Q: What does optB88-vdW//r2SCAN+rVV10 give for the reaction Mo(NtBu)2(NMe2)2 → Mo(NtBu)2(NMe2)* + NMe2* (Mo(NtBu)2(NMe2)2 = bis(tert-butylimido)bis(dimethylamido)molybdenum) at a full inhibitor layer of trimethoxy(propyl)silane (bound by Si(nPr)(OMe)3 → SiC5H13O2* + CH3O*; 1.7 per nm²), less one molecule per cell, on clean (100)-oriented TiN surface (lateral cell area: 1.78 nm²) (remark: not checked against measurements)?
A: The reaction energy (from the separated reactants to the adsorbed products) is -1.55 eV.

Task: estimate the optB88-vdW//rev-vdW-DF2 result for MoO2F adsorbed on the Mo(110) surface (remark: the same calculation in rev-vdW-DF2 missed its lab check).
Answer: adsorption energy (negative if bound) -5.28 eV and formation energy (against Mo(s), HF(g), H2O(g) and H2(g)) -3.75 eV

Q: What does scalar-relativistic r2SCAN give for an isolated system of one neutral sodium atom and one neutral ruthenium atom (lowest-energy electronic state found)?
A: The highest occupied orbital energy (1.8 Å apart) is -4.07 eV, the highest occupied orbital energy (2 Å apart) is -3.97 eV, the highest occupied orbital energy (2.2 Å apart) is -3.91 eV and the highest occupied orbital energy (2.4 Å apart) is -3.87 eV.

Task: estimate the r2SCAN meta-GGA result for an In atom (bonded to 4 O and 1 H; to 5 O without the defect; 1.84 Å from the defect) at interstitial H (charge -1; as H on metal; nearest metals Zn at 1.7 Å, In at 1.8 Å, In at 3.1 Å, Zn at 3.1 Å and In at 3.3 Å) in amorphous InZnO_x (In/Zn = 1/1) (remark: such values missed their lab check, which had only other elements; a learned potential made the glass; usually not the lowest form at this charge; includes a lasting rearrangement of the glass).
Answer: quadrupole coupling C_Q of ¹¹⁵In 119 MHz and field-gradient asymmetry η 0.86

Task: estimate the RPBE on r2SCAN+rVV10 geometries result for Cr (single atom) / free-standing pristine hexagonal SiO2 bilayer (remark: not checked against measurements).
Answer: barrier to pass through the sheet from where it lands 1.02 eV

Task: estimate the LAK on r2SCAN geometries result for a Ga atom (bonded to 4 O; 3.96 Å from the defect) at an O vacancy holding two H (charge 0; as two H on metals; the missing O was bonded to 3 In and 1 Ga; nearest metals Ga at 1.9 Å, In at 2.3 Å, In at 2.4 Å, In at 2.8 Å and In at 3.6 Å) in amorphous InGaZnO4 of low density (5.53 g/cm³) (remark: such values missed their lab check; a learned potential made the glass; includes a lasting rearrangement of the glass).
Answer: quadrupole coupling C_Q of ⁷¹Ga 10.9 MHz

Task: estimate the PBEsol ΔSCF on r2SCAN+rVV10 geometries result for a surface Si atom (bonded to 3 N, and to Cl of the adsorbate; 0.4 Å above the adsorbate-free surface's top heavy atom; Si-N 1.68 to 1.74 Å, Si-adsorbate Cl 2.21 Å) beside reacted HfCl4 (split into Cl2Hf (on N and Si) and 2 × Cl (on Si)) on bare β-Si3N4(10-10) (coverage 0.76 per nm²) (remark: its lab check passed, but had no case like this; other products may be lower).
Answer: core-level Si 2p3/2 binding energy (from the vacuum level of the adsorbate-free surface, calibrated to one measured line) 108.38 eV and core-level Si 2p3/2 binding-energy shift (relative to the substrate's own line) 1.11 eV

Task: estimate the RPBE result for Ga2O3 (C2/m) (β-gallia-type structure, axes b < c < a, β = 104°, in shear on (100) along [011], other stresses relaxed) (remark: the same calculation in r2SCAN missed its lab check; the crystal gives way abruptly).
Answer: ideal shear strength (first peak of the true stress) 13.1 GPa

Task: estimate the RPBE result for the point defect V(Al) in LiAl (Fd-3m) (remark: not checked against measurements; its lowest form is Li vacancy plus Li on Al's site).
Answer: binding energy (positive if they attract) (Li vacancy and Li on Al's site) -0.07 eV

Q: What does HSE06 hybrid DFT give for the Al(Si)–H(i) center in 4H-SiC (P6_3mc) (charge-state-specific ground-state geometry) (remark: the pair may not be bound; not checked against measurements)?
A: The transition level above the valence band top at a hydrostatic volume change of -1.5% (0/-2) is 2.583 eV, the transition level above the valence band top at a hydrostatic volume change of +1.5% (0/-2) is 2.577 eV, the transition level above the valence band top at -2% biaxial strain in the (001) plane (0/-2) is 2.486 eV, the transition level above the valence band top at +2% biaxial strain in the (001) plane (0/-2) is 2.481 eV, the transition level above the valence band top at -1% strain under uniaxial stress along [100] in the most favourable orientation (0/-2) is 2.509 eV and the transition level above the valence band top at +1% strain under uniaxial stress along [100] in the most favourable orientation (0/-2) is 2.543 eV.

Q: What does r2SCAN meta-GGA give for an O atom (bonded to 3 In; to 3 In and 1 Ga without the defect; 3.17 Å from the defect) at an O vacancy holding one H (charge +1; as H on metal; the missing O was bonded to 3 In and 1 Zn; nearest metals In at 1.9 Å, In at 2.5 Å, In at 2.5 Å, Zn at 2.6 Å and In at 3.3 Å) in a-In–Ga–Zn–O with cation ratio In:Ga:Zn = 5:1:3 (remark: such values missed their lab check; a learned potential made the glass; includes a lasting rearrangement of the glass)?
A: The quadrupole coupling C_Q of ¹⁷O is 3.36 MHz and the field-gradient asymmetry η is 0.55.

Q: What does ωB97M-V/SMD//B3LYP-D4 give for the second TS of Si-N bond scission by H3PO4 in aqueous solution (Si(OH)3-NH2 cluster model of silicon nitride) (4 further explicit waters, etchant at 1 mol/L, associative path; at this point: Si-N breaks)?
A: The Si-N Wiberg bond order (bond to the leaving group) is 0.15, the intrinsic atomic orbital charge on the central Si is 1.92 e and the intrinsic atomic orbital charge on the leaving N is -0.84 e.

Q: What does RPBE//r2SCAN+rVV10 give for the reaction SiHCl3(g) + H* → SiHCl2* + HCl(g) (exchange with a surface group; the two bonds swap partners) at a surface Si atom on H-Si(111) surface (periodic cell with a 1.15 nm² cross section) (remark: not checked against measurements)?
A: The activation barrier (from the adsorbed state) is 2.59 eV, the transition-state energy (relative to the separated reactants) is 2.73 eV, the reverse barrier (from the adsorbed products) is 1.72 eV and the overall barrier (largest rise from any state to a later one, desorption included) is 2.73 eV.

Task: estimate the LDA on r2SCAN+rVV10 geometries result for substitutional C on the N site at the 180° domain wall lying in the (11-20) plane of wurtzite AlN (armchair inversion domain boundary, defect charge state -1, one defect per 107 Å² of wall area, wall kept planar as it moves) (remark: not checked against measurements).
Answer: barrier for the same area of wall without the defect 1.946 eV

Q: What does ωB97M-V//ωB97X-D3(BJ) give for cleavage of the TaOF–F bond in gas-phase TaOF2 (remark: not checked against measurements; spin-contaminated)?
A: The bond dissociation energy at 0 K is 6.65 eV.

Q: What does rev-vdW-DF2 give for arsenic replacing one molybdenum atom 2.4 Å beneath the silicon-terminated (10-11) face of hexagonal MoSi2 (remark: metastable, as a structure with a displaced host atom lies over 1 eV lower)?
A: The height of As above the clean surface's top atoms is -1.85 Å, the displacement of As from the lattice site is 0.73 Å, the distance from As to the nearest Si is 2.40 Å, the distance from As to the nearest Mo is 2.74 Å, the Bader charge of As is -0.52 e and the largest displacement of a host atom is 0.50 Å.

Task: estimate the binary-encounter-Bethe (BEB) theory on Hartree-Fock orbitals with an ωB97M-V threshold result for gaseous RuCl2(OH) (name: dichloro(hydroxo)ruthenium) (remark: not checked against measurements; Hartree-Fock's electronic state may differ from DFT's; a ground state's spin is unsure).
Answer: peak total electron-impact ionization cross section 11.9 Å² and electron energy at the peak of the ionization cross section 80 eV

Q: What does ωB97M-V/C-PCM//B3LYP-D4 give for the hydrolysis of the Si-Si bond in SiH2(OH)-SiH2OH (a cluster model of silicon) in aqueous solution (microsolvated by 3 additional waters, in pure water, associative channel) (remark: this method missed its lab check; the change with temperature is unreliable)?
A: The log10 of the Eyring rate per bond in s⁻¹ (80 °C, in pure water) is -4.7 and the log10 of the Eyring rate per bond in s⁻¹ (160 °C, in pure water) is -3.0.

Q: What does HSE06 hybrid DFT give for a vacancy of W in free-standing monolayer WSe2 (2H) under 2% biaxial compression (remark: the spin is unsure; such sites, shapes and spins missed their lab check)?
A: The net spin moment (charge +1) is 3 μB, the net spin moment (charge 0) is 2 μB, the net spin moment (charge -1) is 5 μB and the net spin moment (charge -2) is 2 μB.

Task: estimate the HSE06 hybrid DFT result for N vacancy close to the Si(001)/Si3N4 interface (0.1 Å into the Si from interface 1, at a site bonded to 3 Si, Fermi level at the VBM of Si, against N2 molecules) (remark: one site in one model; not checked against measurements).
Answer: formation energy (charge +1) 3.24 eV, formation energy (charge 0) 3.59 eV and formation energy (charge -1) 4.40 eV

Q: What does r2SCAN-D4//ωB97X-D3(BJ) give for cleavage of the CrO(OH)–O bond in gas-phase CrO2(OH) (remark: not checked against measurements; the double hybrid and the other functionals disagree)?
A: The bond dissociation energy at 0 K is 5.26 eV.

Q: What does PBE0-D3(BJ)//ωB97X-D3(BJ) give for the ligand redistribution MoO2F2(g) + AlH(CH3)2(g) → MoH(O)2F(g) + Al(CH3)2F(g) (remark: not checked against measurements)?
A: The transition-state enthalpy at 298 K (relative to the separated reactants, singlet path, step 2 of 2) is -110.6 kJ/mol.

Q: What does PBE0-D3(BJ) give for the gas-phase reaction Ge(OtBu)4 → Ge(OH)(OtBu)3 + Me2C=CH2?
A: The magnitude of the transition state's imaginary frequency is 1388 cm-1, the C-H distance in the transition state (breaking bond) is 1.251 Å, the O-C distance in the transition state (breaking bond) is 2.190 Å and the O-H distance in the transition state (forming bond) is 1.420 Å.

Q: What does transition-state theory on optB88-vdW//r2SCAN+rVV10 give for the reaction [S]* + Ta(NtBu)(NMe2)3 → NMe2* + [S]Ta(NtBu)(NMe2)2 (Ta(NtBu)(NMe2)3 = (tert-butylimido)tris(dimethylamido)tantalum) at a full inhibitor layer of butanethiol (bound by BuSH → C4H9* + S* + ½ H2; 2.7 per nm²), less one molecule per cell, on clean W(110) (1.48 nm² surface unit cell, gas-phase pressure of 10 Pa) (remark: not checked against measurements; with estimated vibrations)?
A: The log10 of the rate constant of the reaction from the adsorbed state in s⁻¹ (250 °C) is 10.2.

Task: estimate the DFT (PBEsol) result for the point defect Fe(Ru) in B2 RuAl (remark: not checked against measurements).
Answer: change in formation energy at a hydrostatic volume change of -1.5% -32 meV, change in formation energy at a hydrostatic volume change of +1.5% 25 meV, change in formation energy at -2% biaxial strain in the (001) plane -56 meV, change in formation energy at +2% biaxial strain in the (001) plane 24 meV, change in formation energy at -1% strain under uniaxial stress along [100] -8 meV and change in formation energy at +1% strain under uniaxial stress along [100] 6 meV

Q: What does rev-vdW-DF2 give for solid Zr(C9H16NO2)2(NEt2)2 (C9H16NO2 has SMILES COCCCN=C(C)C=C(C)[O-]) (crystal of discrete molecules packed in C2/c, 2 f.u. in the primitive cell) (remark: this method missed its lab check on differences between like compounds; this functional's sublimation energies depend on the pseudopotentials)?
A: The static sublimation energy (no vibrations) is 160.4 kJ/mol, the sublimation enthalpy at 298 K (estimated as the static energy minus 2RT) is 155.4 kJ/mol, the energy to separate the crystal into unrelaxed molecules is 169.9 kJ/mol and the energy change of a free molecule on relaxing from its shape in the crystal is -9.5 kJ/mol.

Task: estimate the transition-state theory on r2SCAN+rVV10 (no better than guessing on published processes) result for the initial uptake of HfI4 after the inhibitor acetic acid (100 Pa; a full layer wherever it stays) on pristine W(110) compared with an amorphous Si3N4 surface carrying 4.3 NH2 and 4.3 NH groups per nm² (precursor gas at 10 Pa) (remark: this method missed its lab check on sticking probabilities; first steps on ideal surfaces, not a film's selectivity; one patch of a glass that a learned potential made; the limits are for a further step that takes 1 s or no time; the slab has a lower form; this approach missed its lab check on selectivity; uptake on Si3N4 may be too low; uptake on W(110) may be too low).
Answer: lower limit of log10 of the uptake rate on W(110) over that on Si3N4 (150 °C) -49.3 and upper limit of log10 of the uptake rate on W(110) over that on Si3N4 (150 °C) -39.4

Task: estimate the optB88-vdW//rev-vdW-DF2 result for the RhSi(011) surface process RhCl(CO)2* + SiCl3* → Rh(CO)2* + SiCl4* (terminating layer Si, MnP-type crystal, axis order b < a < c) (remark: the same calculation in rev-vdW-DF2 missed its lab check; the path may rise further; only an estimate, as no saddle converged; the top lies below the separated reactants or products).
Answer: activation barrier from the separately adsorbed reactants 0.50 eV

Q: What does PBE0-D3(BJ)//ωB97X-D3(BJ) give for the gas-phase dissociative ionization e⁻ + Hhfac → CF3C(OH)CC(O)CF3 + H⁺ + 2 e⁻ (parent molecule: hexafluoroacetylacetone (enol))?
A: The thermochemical threshold energy at 0 K is 18.58 eV.

Task: estimate the r2SCAN ΔSCF on r2SCAN+rVV10 geometries result for a surface Zn atom (bonded to 3 O, and to C of the adsorbate; 1.1 Å below the adsorbate-free surface's top heavy atom) beside reacted GaMe3 (split into C2H6Ga (on O) and CH3 (on Zn)) on hydroxylated wurtzite ZnO(0001) with a bridging OH density of 5.6 × 10¹⁴ cm⁻² (surface coverage 0.92 nm⁻²) (remark: its lab check passed, but had no case like this; the slab has an unscreened polarization field; other products may be lower).
Answer: final-state (screening) part of the Zn 2p3/2 shift (relative to the substrate's own line) -0.22 eV

Task: estimate the r2SCAN+rVV10 result for hexagonal wurtzite GaN ((0001) film biaxially strained by -3%, P reversal in 48 f.u., lowest path found, path unconstrained) (remark: not checked against measurements).
Answer: switching barrier 148.2 meV per formula unit

Q: What does r2SCAN+rVV10 give for Ir_2/Ge(100)-p(2×2), clean, asymmetric dimers (lowest-energy structure found, surface reactions included) (remark: may include a change of the surface itself; an atom lies within the surface; it reacts with the surface, and a lower structure may well be missing)?
A: The shortest Ir-Ir distance within the cluster is 2.77 Å, the shortest distance to a surface Ge atom is 2.28 Å, the net Bader charge on the cluster is -1.52 e, the net Hirshfeld spin moment on the cluster is 0.0 μB and the adhesion energy against the free cluster frozen in this shape (positive if bound) is 11.14 eV.